HSE12s run on InCuGa₂O₄ (P-1) finished: density of states within about 0.4 eV of the Fermi level = 0.049 states/eV per atom
HSE06 run on Ni₃Sn (P6₃/mmc), Sb incorporated on the Sn sublattice, 1 in 6 (remark: doubtful: it includes the strain energy of another functional's geometry) finished: substitution energy = -0.05 eV
PET-OMAD-S (machine-learned potential) run on Sc2InN3 (Pmmn), (100) surface, 9.6 Å film finished: surface energy = 2.36 J/m2
GGA-PBEsol run on lanthanum scandate (P2₁/m) finished: shear modulus (Hill average) = 47.14 GPa, Young's modulus (Hill average) = 122.6 GPa, Poisson's ratio (Hill average) = 0.301, longitudinal speed of sound in a polycrystal = 5.784 km/s, transverse speed of sound in a polycrystal = 3.088 km/s